crystal	space group	theory	bulk modulus B [GPa]
cubic Dy₂CdTe₄	Fd-3m	r²SCAN+rVV10	47
tetragonal Sc₈O₅N	P4/mmm	PBEsol	157